DFT results

2H-MoTe2 (monolayer, free-standing), defect: SH_Te by r²SCAN+rVV10 (remark: a lower bound, as the guest's own compounds aren't counted; not checked against measurements) => formation energy when neutral (Mo-rich, with S from α-S and H from H2 gas) -0.52 eV, formation energy when neutral (Te-rich, with S from α-S and H from H2 gas) -0.19 eV
free-standing 2H-WS2 monolayer with an adsorbed Te atom by r²SCAN+rVV10 (remark: not checked against measurements) => neutral defect formation energy relative to bulk Te 1.62 eV
Nb_W in free-standing monolayer 2H-WSe2 under 2% biaxial compressive strain by r²SCAN+rVV10 (remark: depends on the cell's size; a carrier spreads over the cell; a lower bound, as the guest's own compounds aren't counted; not checked against measurements) => energy of formation when neutral, tungsten-rich, taking niobium from its bcc crystal -0.82 eV, energy of formation when neutral, selenium-rich, taking niobium from its bcc crystal -2.40 eV
free-standing InSe monolayer with an Au adatom by HSE06 (remark: not checked against measurements) => neutral-state formation energy with face-centred cubic gold as the reference phase 2.13 eV